First-principles data

At the PBEsol level, Cu3In in I4/mmm shows a volume of 14 Å³/atom. According to PBEsol, HfTiFe4Al2 in #129 (superlattice with 2/2 periodicity) has a volume of 13 Å³/atom. At the HSE06 level, NaLiPbGeBr6 in R3 shows a volume of 33 Å³/atom. At the PET-OMat-S (machine-learned potential) level, Be8CoIrAl2 in #115 (superlattice with 1/1 periodicity) shows a volume of 9 Å³/atom.